* Si(001)–SiO2 interface model 2, O atom (bonded to 2 Si at 1.61 Å with an angle of 128°; 2.3 Å from the defect's centre; 0.1 Å into the amorphous SiO2 from the interface) at a regular Si-Si bond with added Cl (charge 0; spin moment 1 μB; 1.0 Å into the Si from the interface) in a stack: HSE06 ΔSCF (remark: atoms' shifts narrowly missed their lab check; one small model of the interface; the mean of any spin-split line; the named bond stays whole, and another breaks) ΔEB(O 1s) referenced to the average line position inside the a-SiO2 layer without the defect -0.64 eV
* amorphous multicomponent oxide with In, Ga and Zn cations in a mole ratio of 4:1:1, O atom (neighbours In at 2.14 Å (which has 5 O), In at 2.20 Å (6 O), In at 2.26 Å (6 O), In at 2.27 Å (5 O); 3.6 Å from the defect) at an O vacancy (charge +2; the missing O was bonded to 3 In; nearest metals In at 2.3 Å, In at 2.4 Å, In at 2.8 Å, In at 3.6 Å and In at 3.6 Å): r²SCAN ΔSCF (remark: not checked against measurements; a learned potential made the glass; includes a lasting rearrangement of the glass; without the cell's charged background, about 0.2 eV higher per unit of positive charge) O 1s XPS binding energy shift vs. the mean over O atoms in the defect-free film 0.20 eV
* a-HfO2 on a-InGaZn4O7, O atom (bonded to 1 Ga at 1.84 Å, 1 Zn at 1.99 Å and 1 In at 2.15 Å; 2.0 Å from the defect's centre; 1.9 Å into the amorphous InGaZn4O7 from the interface) at a Zn vacancy with added H (charge -1; 1.4 Å into the amorphous InGaZn4O7 from the interface) in a stack: HSE06 ΔSCF (remark: atoms' shifts narrowly missed their lab check; one small model of the interface; includes a wider rearrangement of the stack; the passivant doesn't stay bonded at the defect) ΔEB(O 1s) referenced to the average line position inside the a-InGaZn4O7 layer without the defect -0.11 eV
* ZrO2-on-SiO2 dielectric stack on the (001) surface of silicon, O atom (bonded to 2 Si at 1.67 to 1.68 Å with an angle of 168°; 1.7 Å from the defect's centre; 2.5 Å into the amorphous SiO2 from the Si/SiO2 interface at the channel's upper face) at interstitial H (charge +1; 1.0 Å into the amorphous SiO2 from the Si/SiO2 interface at the channel's upper face) in a stack: r²SCAN ΔSCF on HSE06 geometries (remark: atoms' shifts narrowly missed their lab check; one small model of the interface) O 1s XPS chemical shift from the mean line inside the amorphous SiO2 on the top face of the channel in the defect-free stack 0.83 eV
* (0001) surface of β-Si3N4 with NH2 and NH coverages of 6.0 and 6.0 nm⁻², O atom (in a molecule with no bond to the surface; bonded to C and Hf) of intact adsorbed Hf(MeCp)2Me(OMe), coverage 0.67 per nm²: HSE06 ΔSCF on r²SCAN+rVV10 geometries (remark: not checked against measurements) core-level O 1s binding-energy shift (relative to O bonded to C and Hf in gaseous Hf(MeCp)2Me(OMe)) -1.09 eV
* fluorinated (111) face of bixbyite-structured Y2O3 carrying 3.1 bridging fluorine atoms per square nanometer, O atom (in C2H3O2; bonded to C, and to Y of the surface) of reacted acetic acid (split into C2H3O2 (on Y) and H (on O)), coverage 0.52 per nm²: HSE06 ΔSCF on r²SCAN+rVV10 geometries (remark: not checked against measurements; other products may be lower) O 1s XPS chemical shift referenced to the O atom bonded to C in the free AcOH molecule -1.43 eV
* a-HfO2 on a-InGa3Zn2O8, O atom (bonded to 1 H at 0.96 Å and 2 Ga at 1.86 to 1.99 Å; bonded to the added H; 3.7 Å into the amorphous InGa3Zn2O8 from the interface) at an O vacancy with added H (charge +3; 4.2 Å into the amorphous InGa3Zn2O8 from the interface) in a stack: r²SCAN ΔSCF on HSE06 geometries (remark: atoms' shifts narrowly missed their lab check; one small model of the interface; includes a wider rearrangement of the stack; atoms move off their sites; the passivant doesn't stay bonded at the defect) ΔEB(O 1s) referenced to the average line position inside the a-InGa3Zn2O8 layer without the defect 2.05 eV
* a-ZrO2 on a-Al2O3, O atom (bonded to 3 Zr at 2.02 to 2.12 Å; 2.7 Å from the defect's centre; 4.3 Å into the amorphous ZrO2 from the interface) at an O vacancy (charge +1; spin moment 1 μB; 5.6 Å into the amorphous ZrO2 from the interface) in a stack: PBEsol ΔSCF on HSE06 geometries (remark: atoms' shifts narrowly missed their lab check; one small model of the interface; the mean of any spin-split line; includes a wider rearrangement of the stack) ΔEB(O 1s) relative to the same atom in the defect-free system 0.12 eV
* low-density amorphous InGaZnO4 (4.75 g/cm³), O atom (of those within 4 Å) whose 1s level changes most at an O vacancy (charge +2): LAK ΔSCF on r²SCAN geometries (remark: not checked against measurements; a learned potential made the glass; without the cell's charged background, about 0.2 eV higher per unit of positive charge; some sites aren't minima in HSE06; some sites include a lasting rearrangement of the glass) average O 1s BE shift for the 6 sites with 1 In and 2 Ga nearest neighbors (vs. the O mean in the defect-free film) 0.74 eV
* beta-Ga2O3 (C2/m), Zn on Ga's site next to a vacancy of O, charge -1, on the O site with 3 Ga at 1.84 to 1.94 Å and the Ga site with 6 O at 1.94 to 2.07 Å, atom: O with 3 Ga at 1.85 to 2.03 Å and 1 Zn at 2.06 Å, 2.1 Å from the defect: HSE06 ΔSCF on r²SCAN geometries (remark: such values missed their lab check) O 1s XPS chemical shift vs. the equivalent site in the defect-free crystal -0.58 eV, ΔEB(O 1s) relative to the perfect-crystal O site average -0.48 eV
* α-cristobalite SiO2(101) surface with 4.9 single silanol groups per nm², O atom (in C6H15O6Si; bonded to 2 O) of the adsorbed product of the step O-Si(OEt)3* + O3 → O-Si(OEt)2(OCHMe-OOOH)* (earlier: Si(OEt)4 binds at O-H and loses OEt as EtOH), coverage 0.61 per nm²: r²SCAN ΔSCF on r²SCAN+rVV10 geometries (remark: not checked against measurements; the product may have lower forms; less sure, as electrons probably drifted into a level that the hole pulls down) ΔBE(O 1s) relative to the O atom bonded to 2 O atoms in O3(g) -6.32 eV, final-state part of the O 1s core-level shift relative to O bonded to 2 O in gas-phase O3 -2.08 eV
* amorphous multicomponent oxide with In, Ga and Zn cations in a mole ratio of 3:1:1, O atom (neighbours Zn at 1.91 Å (which has 4 O), Zn at 1.97 Å (3 O), In at 2.04 Å (4 O); 2.39 Å from the defect) at an O vacancy (charge 0; the missing O was bonded to 2 In and 2 Zn; nearest metals Zn at 1.6 Å, Zn at 1.8 Å, In at 1.8 Å, In at 2.5 Å and Zn at 3.7 Å): HSE06 ΔSCF on r²SCAN geometries (remark: not checked against measurements; a learned potential made the glass) O 1s XPS binding energy shift vs. the mean over O atoms in the defect-free film -0.46 eV
* (100)-oriented Si0.5Ge0.5 in the 2×1 dimer reconstruction with one chemisorbed Cl at every dimer atom, O atom (in C4H10AlO; bonded to C and Al) of reacted AlMe2(OiPr) (split into C4H10AlClO (with Cl from the slab, with no bond to the surface) and CH3 (on Ge)), coverage 0.82 per nm²: PBEsol ΔSCF on r²SCAN+rVV10 geometries (remark: not checked against measurements; one random arrangement of the alloy; other products may be lower) O 1s binding energy shift relative to O bonded to C and Al in gas-phase AlMe2(OiPr) -0.52 eV
* Ti3AlC(001)/monoclinic HfO2(001)/Ti3AlC(001), O atom (bonded to 2 Hf at 1.97 to 2.04 Å and 1 La at 2.41 Å; bonded to the added La; 2.7 Å into the monoclinic HfO2(001) from the electrode's outer plane) at La on Ti's site (0.5 Å outside the electrode's outer plane) in a stack: LAK ΔSCF on r²SCAN geometries (remark: atoms' shifts narrowly missed their lab check; one small model of the interface; atoms move off their sites; the stack's own moments are left out) ΔEB(O 1s) relative to the same atom in the defect-free system -0.23 eV
* a-Al2O3 on a-InGaZn4O7, O atom (bonded to 1 H at 0.98 Å and 2 Al at 1.80 to 1.86 Å; bonded to the added H; 3.1 Å into the amorphous Al2O3 from the interface) at an O vacancy with added H (charge +3; 3.7 Å into the amorphous Al2O3 from the interface) in a stack: r²SCAN ΔSCF on HSE06 geometries (remark: atoms' shifts narrowly missed their lab check; one small model of the interface; includes a wider rearrangement of the stack; atoms move off their sites; the passivant doesn't stay bonded at the defect; a lower structure may be missing) ΔEB(O 1s) relative to the same atom in the defect-free system 2.83 eV
* amorphous multicomponent oxide with In, Ga and Zn cations in a mole ratio of 1:3:2, O atom (of a hydroxyl; neighbours Ga at 1.98 Å (which has 3 O), Ga at 2.14 Å (5 O), In at 2.26 Å (5 O); H at 0.973 Å; 0.97 Å from the defect) at interstitial H (charge -1; as a hydroxyl; nearest metals Ga at 2.4 Å, Ga at 2.7 Å, Ga at 2.7 Å, Zn at 2.7 Å and Zn at 2.7 Å): LAK ΔSCF on r²SCAN geometries (remark: a learned potential made the glass; metals trap two of the electrons, and in HSE06 such forms are almost never as stable as charge +1; includes a lasting rearrangement of the glass; without the cell's charged background, about 0.2 eV higher per unit of positive charge) O 1s XPS binding energy shift vs. the mean over O atoms in the defect-free film 1.67 eV